Computed values

gaseous Fe(C4H6)(CO)2⁻, doublet, anion of: (butadiene)dicarbonyliron by ωB97X-D3(BJ) -> Hirshfeld charge on the Fe atom -0.03 e, Hirshfeld charge on the butadiene ligand -0.48 e, least positive Hirshfeld charge on one carbonyl ligand -0.25 e, most positive Hirshfeld charge on one carbonyl ligand -0.24 e, Hirshfeld spin population on the Fe atom 1.25, Hirshfeld spin population on the butadiene ligand -0.04
gaseous Fe(PF3)3, name: tris(trifluorophosphine)iron by ωB97X-D3(BJ) -> Hirshfeld charge on the Fe atom -0.01 e, Hirshfeld charge on each trifluorophosphine ligand 0.00 e, Hirshfeld spin population on the Fe atom 1.96, Hirshfeld spin population on each trifluorophosphine ligand 0.01